Simulation summary

Calculations on Fe3Ni3C2 (C2) (-4.5% axial strain along [001] at fixed cross-section) with DFT (PBEsol) yield a magnetic moment per atom of 0.74 Bohr magnetons per atom.
Calculations on CuMnP (P4/nmm) (uniaxially strained by -2.4% along [100]) with WC yield a magnetic moment per atom of 0.00 Bohr magnetons per atom.
With r2SCAN meta-GGA, we obtain for FeZr2O5 (Cmcm) a magnetic moment per atom of 0.50 Bohr magnetons per atom.
Calculations on CoCu2 (I4/mmm) with r2SCAN meta-GGA (remark: doubtful: the run may have ended in a false, metastable or unconverged electronic or spin state) yield a magnetic moment per atom of 0.57 Bohr magnetons per atom.
Calculations on V2Mn2Co11Ge5 (R-3m) with DFT (PBE) yield a magnetic moment per atom of 0.97 Bohr magnetons per atom.
With DFT (PBEsol), we obtain for TiVO4 (Cmmm) (+0.8% biaxial strain parallel to (100)) a magnetic moment per atom of 0.17 Bohr magnetons per atom.
Calculations on FeCo3PtNi3 (P-4m2) (uniaxially strained by -0.8% along [001]) with DFT (PBEsol) yield a magnetic moment per atom of 1.24 Bohr magnetons per atom.
Calculations on rutile molybdenum dioxide (at 5 GPa, from an initial Pnnm structure) with DFT (PBE) yield a magnetic moment per atom of 0.66 Bohr magnetons per atom.
With r²SCAN+rVV10, we obtain for BaFe2TiO6 (R3) a magnetic moment per atom of 0.00 Bohr magnetons per atom.
Calculations on FeCo9 (P-6m2) (P = 3 GPa) with WC yield a magnetic moment per atom of 1.61 Bohr magnetons per atom.
With DFT (PBE), we obtain for VTaO4 (Cmmm) (-0.5% biaxial strain parallel to (100)) a magnetic moment per atom of 0.33 Bohr magnetons per atom.
Calculations on Fe7Co (P2/m) (uniaxially strained by -3% along [010]) with DFT (PBEsol) yield a magnetic moment per atom of 2.18 Bohr magnetons per atom.
With PBE+U, we obtain for EuIr12B6 (R-3m) a magnetic moment per atom of 0.36 Bohr magnetons per atom.
Calculations on Sr3CuFe2O6 (P4/mmm) (+1.6% biaxial strain parallel to (001)) with r2SCAN meta-GGA yield a magnetic moment per atom of 0.63 Bohr magnetons per atom.
With rev-vdW-DF2, we obtain for MnBiS3 (C2/m) a magnetic moment per atom of 0.00 Bohr magnetons per atom.
With DFT-LDA, we obtain for D03 triiron silicide a magnetic moment per atom of 1.22 Bohr magnetons per atom. In the lab, Fe3Si (Fm-3m) shows a saturation moment per atom of 1.21 μB (D0_3 (AlFe3 type), 6.5 K).
With DFT-LDA, we obtain for ScBi2FeO6 (R3) (remark: not the ground state) a magnetic moment per atom of 0.50 Bohr magnetons per atom.
With DFT (PBEsol), we obtain for MnGeSb2TeSe4 (Cm) a magnetic moment per atom of 0.55 Bohr magnetons per atom.
With r2SCAN meta-GGA, we obtain for Co3Fe (Pm-3m) a magnetic moment per atom of 2.03 Bohr magnetons per atom.
Calculations on Cs4HgNi3F12 (R-3m) with DFT (PBEsol) yield a magnetic moment per atom of 0.30 Bohr magnetons per atom.
With PBE+D3, we obtain for Cu2As2O7 (copper pyroarsenate) (C2/m) (remark: not the ground state) a magnetic moment per atom of 0.18 Bohr magnetons per atom.
Calculations on Ca8VGe2O14 (C2) with PBE+U yield a magnetic moment per atom of 0.04 Bohr magnetons per atom.
With DFT (PBE), we obtain for Y2NiCoO6 (P-6m2) (remark: not the ground state) a magnetic moment per atom of 0.22 Bohr magnetons per atom.
With DFT-LDA, we obtain for Mo6CoAg (Pm-3) (+1.6% biaxial strain parallel to (001)) a magnetic moment per atom of 0.07 Bohr magnetons per atom.